Al₃Ir₂Mn (space group P4/mmm) / r²SCAN+rVV10 / net moment 0.5 μB/atom